Simulation summary

* gas-phase dissociative ionization e⁻ + InH2(OEt) → InH2⁺ + OEt + 2 e⁻: B2GP-PLYP-D3(BJ)//ωB97X-D3(BJ) (remark: not checked against measurements; a structure keeps a stray imaginary mode) thermochemical threshold E<sub>th</sub>(0 K) 10.03 eV
* wurtzite GaN [P63mc], Sn on Ga's site next to a vacancy of Ga, in the lowest form on its migration path: HSE06 hybrid DFT (remark: a rival form or path lies close; not checked against measurements) lowest eigenvalue of the elastic dipole tensor in charge state -2, with the Fermi level at the VBM (positive for lattice expansion) 10.0 eV, median eigenvalue of P<sub>ij</sub> for q = -2 and E<sub>F</sub> = E<sub>v</sub> (positive = lattice expansion) 11.2 eV, elastic dipole tensor, max. principal value (q = -2, E<sub>F</sub> at VBM, > 0 for expansion) 13.7 eV
* CO adsorbed on Co/Si-terminated CoSi(100) precovered with 3.8 CO per nm², surface cell area 1.56 nm²: optB88-vdW//rev-vdW-DF2 (remark: the same calculation in rev-vdW-DF2 missed its lab check on clean surfaces; the clean surface's cell may differ in width) weakening of adsorption relative to the clean surface (positive if weaker) 0.00 eV
* reaction RuO(dmpd)* → RuO* + dmpd* on Ru(10-15), dmpd: 2,4-dimethylpentadienyl: harmonic transition-state theory on r2SCAN+rVV10//rev-vdW-DF2 (remark: the same calculation in rev-vdW-DF2 missed its lab check on barriers) log10 of the forward rate constant in s⁻¹ at 200 °C 10.3, log10 of the forward rate constant in s⁻¹ at 300 °C 10.8, log10 of the forward rate constant in s⁻¹ at 400 °C 11.1, log10 of the reverse rate coefficient in s⁻¹ per surface site at 300 °C, for unit coverages of the reacting species 2.9
* gold [Fm-3m, No. 225], iridium on the gold sublattice at the γ<sub>us</sub> configuration for (111) slip by 1/6[11-2]: r2SCAN meta-GGA (remark: not checked against measurements) E<sub>seg</sub> at the site nearest the fault plane, negative for binding 0.117 eV, segregation energy at the lowest-energy site near the fault (negative = bound) 0.010 eV, change in fault energy per 1% of sites, estimated for a dilute random solid solution 5.6 mJ/m²
* pseudomorphic Nb on Ag(100): rev-vdW-DF2 (remark: the same calculation in r2SCAN+rVV10 missed its lab check on wetting) energy per atom to add ML 1, referenced to strain-free bulk metal (negative if wetting) 1.39 eV, change in surface free energy from the first ML at 0 K, with the metal chemical potential set to the bulk metal 2.63 J/m^2, overlayer-to-subsurface energy difference per atom, E<sub>sub</sub> − E<sub>surf</sub>, for the first ML capped by one substrate layer -0.75 eV
* gas-phase reaction Ti(iBu)(OMe)3 → Ti(OMe)3 + iBu: a collision-limit estimate on ωB97M(2)//PBE0-D3(BJ) (remark: not checked against measurements) upper limit of log10 k∞ (k∞ in s⁻¹) at 200 °C -3.5, upper limit of log10 k∞ (k∞ in s⁻¹) at 300 °C 1.0, upper limit of log10 k∞ (k∞ in s⁻¹) at 400 °C 4.1
* additional H atom in a-WSi<sub>2</sub>, in one cell, at the most stable site, with nearby atoms W 1.74, Si 2.11, Si 2.39 Å away, without zero-point energy: r2SCAN meta-GGA (remark: not checked against measurements; a learned potential made the glass) solution energy per atom at the most stable site relative to H<sub>2</sub> gas 0.03 eV
* ligand exchange reaction [Al(H<sub>2</sub>O)<sub>6</sub>]³⁺ + C<sub>5</sub>H<sub>8</sub>NO<sub>2</sub>⁻ → [Al(C<sub>5</sub>H<sub>9</sub>NO<sub>2</sub>)(OH)(H<sub>2</sub>O)<sub>4</sub>]²⁺ + H<sub>2</sub>O in water, ligand, in any protonation state: L-prolinate: LC-ωPBE-D3(BJ)/SMD//B3LYP-D4 with no outer waters (remark: the same calculation in ωB97M-V/SMD missed its lab check; the method's mean absolute error on like measurements is 8.8 log units) log10 of the complex formation constant at 25 °C 20.6
* the gas-phase dissociation AlMe2I⁺ → AlMe2⁺ + I: ωB97M-V//ωB97X-D3(BJ) (remark: not checked against measurements) dissociation energy D_0 0.78 eV
* dissociative electron capture by gaseous InCl<sub>2</sub>(AsH<sub>3</sub>) to give InCl(AsH<sub>3</sub>)⁻ and atomic chlorine: PBE0-D3(BJ)//ωB97X-D3(BJ) (remark: not checked against measurements) thermochemical threshold E<sub>th</sub>(0 K) 1.63 eV
* low-density amorphous InGaZnO<sub>4</sub> (4.75 g/cm³), O atom (neighbours Zn at 1.83 Å (which has 3 O), Ga at 1.88 Å (4 O), In at 2.08 Å (4 O); 3.21 Å from the defect) at an O vacancy (charge +2; the missing O was bonded to 2 In and 1 Zn; nearest metals Zn at 2.4 Å, Zn at 2.8 Å, In at 2.9 Å, Ga at 3.9 Å and Zn at 4.0 Å): r2SCAN ΔSCF (remark: not checked against measurements; a learned potential made the glass; includes a lasting rearrangement of the glass; without the cell's charged background, about 0.2 eV higher per unit of positive charge) core-electron binding energy shift ΔCEBE of O 1s from the O mean in the defect-free film 0.52 eV
* gaseous Co(SiCl3)(CO)2, name: dicarbonyl(trichlorosilyl)cobalt: ωB97M-V//ωB97X-D3(BJ) (remark: a ground state's spin is unsure; spin-contaminated) Cl 3p contribution to the orbital from which the electron is removed in vertical ionisation 26 %, Si 3p contribution to the orbital from which the electron is removed in vertical ionisation 20 %, Si 3s contribution to the orbital from which the electron is removed in vertical ionisation 14 %, Co 3d contribution to the orbital from which the electron is removed in vertical ionisation 14 %, Co 4s contribution to the orbital from which the electron is removed in vertical ionisation 9 %, C 2p contribution to the orbital from which the electron is removed in vertical ionisation 5 %
* scission of C<sub>2</sub>H<sub>4</sub>* into CH<sub>2</sub>CH* and H* on the (100) face of the δ phase of Ni<sub>2</sub>Si terminated by Ni (axes b < a < c): rev-vdW-DF2 TS C···H distance (bond cleavage) 1.88 Å, magnitude of the TS imaginary frequency with the slab atoms held fixed 423 cm^-1, total net Bader charge of the adsorbed species in the TS geometry -0.33 e, zero-point vibrational energy correction to the forward reaction barrier -0.16 eV
* bcc elemental lithium: TASK (remark: not checked against measurements) S<sub>F</sub>, summed over both spins 31.7 Å⁻², ⟨v<sub>F</sub>⟩ 11.3 ×10⁵ m/s, density of states at the Fermi level 0.365 states/(eV atom)
* H_i in a-Ga<sub>2</sub>O<sub>3</sub>, structure 1, 180 atoms per cell: HSE06 (relaxed in HSE06) + transition-state theory with r2SCAN prefactors (remark: a learned potential made the glass; the activation energy is too high, to judge by measurements) activation energy for defect diffusion (charge +1, 100–400 °C) 1.45 eV, log10 of the pre-exponential factor of the diffusion coefficient in cm²/s, q = +1, from 100 to 400 °C -0.2